SrPd₂AsBi in #107; PET-MAD-S 1.6 (machine-learned potential); lowest optical phonon at the zone centre (negative if imaginary) -42.72 cm⁻¹
Cs₃Sr in #221; MACE-MPA-0 (machine-learned potential); lowest optical phonon at the zone centre (negative if imaginary) 33.25 cm⁻¹
GaAlAsSb in #156, (0001)-plane biaxial strain: +2%, cell clamped out of plane; PET-OMAD-S (machine-learned potential); lowest optical phonon at the zone centre (negative if imaginary) 55.58 cm⁻¹
MgSnO₃ in #155; MACE-MPA-0+D3(BJ) (machine-learned potential); lowest optical phonon at the zone centre (negative if imaginary) 189.6 cm⁻¹
WMoO₄ in #187; rev-vdW-DF2; lowest optical phonon at the zone centre (negative if imaginary) 23.81 cm⁻¹
omega-Nb in #191; PET-OMat-S (machine-learned potential); lowest optical phonon at the zone centre (negative if imaginary) -169.5 cm⁻¹
Co₂PtPd in #47; MACE-MPA-0 (machine-learned potential); lowest optical phonon at the zone centre (negative if imaginary) 92.90 cm⁻¹
PbSn in #119; PBE; lowest optical phonon at the zone centre (negative if imaginary) 25.54 cm⁻¹
Sc3AlO6 in Cm; MACE-MPA-0+D3(BJ) (machine-learned potential); lowest optical phonon at the zone centre (negative if imaginary) 57.98 cm⁻¹
MgZnO₂ in #160, -1.2% isotropic strain within the (0001) plane; PBEsol; lowest optical phonon at the zone centre (negative if imaginary) 110.9 cm⁻¹; mean electronic relative permittivity 3.833
SnSi₃ in #115, +1.5% strain applied along the [110] axis; PET-OMat-S (machine-learned potential); lowest optical phonon at the zone centre (negative if imaginary) 98.76 cm⁻¹
Y₂PtZn in #123, +0.5% isotropic strain within the (001) plane; SevenNet-l3i5 (machine-learned potential); lowest optical phonon at the zone centre (negative if imaginary) 67.30 cm⁻¹
NbP in I41md; PBEsol; lowest optical phonon at the zone centre (negative if imaginary) 180.7 cm⁻¹
ScAlBN3 in P3m1; r2SCAN; lowest optical phonon at the zone centre (negative if imaginary) -76.62 cm⁻¹
Ni₃Ga in #221; PBEsol; lowest optical phonon at the zone centre (negative if imaginary) 163.2 cm⁻¹
YInSnMoS8 in I-4m2; PET-MAD-S 1.6 (machine-learned potential); lowest optical phonon at the zone centre (negative if imaginary) -70.84 cm⁻¹